Calculated properties

At the SevenNet-0 (machine-learned potential) level, Co₄Ir₂MoNb [No. 38] shows an energy of formation of -0.21 eV per atom. According to r2SCAN, InHg₂LiS₄ [No. 31] has an energy of formation of -0.69 eV per atom. According to optB88-vdW, AlCdH₅ [No. 71] has an energy of formation of 0.02 eV per atom. At the RPA@r2SCAN level, Hf₂C [No. 164] shows an energy of formation of -0.68 eV per atom. According to rev-vdW-DF2, thiocyanogen (C₂N₂S₂) [No. 19] has a density of 1.705 g/cm³, a mean distance to the nearest neighbour of 1.343 Å, a lattice constant a of 5.387 Å, a lattice constant b of 6.336 Å, a lattice constant c of 13.26 Å and a mean distance from the S site to its first shell of neighbours of 1.684 Å. According to r2SCAN, InZn₆O₈ [No. 225] (on the lattice of Cu6InO8) has a mean distance to the nearest neighbour of 1.933 Å and a mean distance from the Zn site to its 4 nearest neighbours of 1.912 Å. According to SCAN0, ordered MgSnP₁.₅As₀.₅ [No. 5] has a volume of 25.1 Å³ per atom. According to r2SCAN+D3(BJ), thiourea (CH₄N₂S) phase VI (at 1 GPa) has a mean electron mass of 1.82 electron masses. According to r2SCAN, UIr2Ge2 [I4/mmm] (remark: not the ground state) has a density of states within about 0.2 eV of the Fermi level of 0.587 states/eV per atom, a spin polarisation near the Fermi level of 39.70 % and a largest spin moment on one atom of 2.454 μB. At the TASK level, GaRh₂V [No. 139] shows a density of states within about 0.2 eV of the Fermi level of 0.521 states/eV per atom, a mean Fermi velocity of 4.066 10⁵ m/s, a spin polarisation near the Fermi level of 44.88 % and a largest spin moment on one atom of 1.300 μB. At the HSE06 level, PtSnMoTe₆ [No. 8] shows a calculated band gap of 0.00 eV. According to PBEsol, Ni₉Nb₄Ti₂ [No. 12] has a volume of 12.9 Å³ per atom.